amorphous InGaZnO₄ with an amorphous SiO₂ overlayer, O atom (bonded to 1 H at 0.98 Å, 2 Zn at 2.04 to 2.06 Å and 1 In at 2.22 Å; bonded to the added H; 5.1 Å into the amorphous InGaZnO4 from the other interface) at an O vacancy with added 2 H (charge +4; 6.0 Å into the amorphous InGaZnO4 from the interface) in a stack
functional: HSE06 hybrid DFT
remark: one small model of the interface; includes a wider rearrangement of the stack; an unsure alignment; the passivant doesn't stay bonded at the defect
net charge on O from ground-state IAO population analysis: -0.98 e

1L WSe₂ covered by amorphous HfO₂, O atom (bonded to 2 Hf at 1.96 to 2.00 Å with an angle of 107°; 3.9 Å from the defect's centre; 0.8 Å into the amorphous HfO2 from the interface) at a Se vacancy with added 2 H (charge 0; 2.0 Å into the monolayer WSe2 from the interface) in a stack
functional: HSE06 on HSE06+D3(BJ) geometries
remark: one small model of the interface
net charge on O from ground-state IAO population analysis: -0.77 e

HfO₂/SiO₂ on (001) Si₀.₅Ge₀.₅ coherently strained to silicon, O atom (bonded to 4 Hf at 2.09 to 2.49 Å; 4.8 Å into the amorphous HfO2 from the SiO2/HfO2 interface nearest the channel's lower face) in a stack
functional: HSE06 hybrid DFT
remark: one small model of the interface; the alloy is an ordered stand-in
net charge on O from ground-state IAO population analysis: -0.81 e

amorphous Al2O3 on amorphous In3GaZn2O8, O atom (bonded to 1 H at 0.98 Å, 1 Zn at 2.00 Å and 2 In at 2.11 to 2.50 Å; bonded to the added H; 6.6 Å into the amorphous In3GaZn2O8 from the other interface) at W on In's site with added H (charge +4; 7.1 Å into the amorphous In3GaZn2O8 from the interface) in a stack
functional: HSE06 hybrid DFT
remark: one small model of the interface; includes a wider rearrangement of the stack
net charge on O from ground-state IAO population analysis: -0.85 e

HfO2 on Si(001), O atom (bonded to 3 Hf at 2.06 to 2.14 Å; 1.9 Å from the defect's centre; 6.9 Å into the amorphous HfO2 from the interface) at an O vacancy (charge +2; 6.6 Å into the amorphous HfO2 from the interface) in a stack
functional: HSE06 hybrid DFT
remark: one small model of the interface
net charge on O from ground-state IAO population analysis: -0.76 e

amorphous InGaZnO₄ with an amorphous Al₂O₃ overlayer, O atom (bonded to 1 N at 1.23 Å and 1 Al at 1.89 Å with an angle of 121°; bonded to the added N; 2.9 Å into the amorphous Al2O3 from the interface) at an O vacancy with added N (charge +5; 1.8 Å into the amorphous Al2O3 from the interface) in a stack
functional: HSE06 hybrid DFT
remark: one small model of the interface; includes a wider rearrangement of the stack; an unsure alignment; atoms move off their sites
net charge on O from ground-state IAO population analysis: -0.29 e

amorphous InGa₃Zn₂O₈ with an amorphous HfO₂ overlayer, O atom (bonded to 1 O at 1.46 Å and 3 Hf at 2.11 to 2.28 Å; 3.6 Å from the defect's centre; 3.8 Å into the amorphous HfO2 from the interface) at an O vacancy with added 2 F (charge +2; 1.5 Å into the amorphous HfO2 from the interface) in a stack
functional: HSE06 hybrid DFT
remark: one small model of the interface; includes a wider rearrangement of the stack
net charge on O from ground-state IAO population analysis: -0.38 e

HfO₂/SiO₂/(110) Si heterostructure, O atom (bonded to 3 Hf at 1.97 to 2.27 Å; 2.7 Å from the defect's centre; 1.2 Å into the amorphous HfO2 from the SiO2/HfO2 interface nearest the channel's upper face) at an O vacancy (charge +2; 0.9 Å into the amorphous HfO2 from the SiO2/HfO2 interface nearest the channel's upper face) in a stack
functional: HSE06 hybrid DFT
remark: one small model of the interface; includes a wider rearrangement of the stack
net charge on O from ground-state IAO population analysis: -0.75 e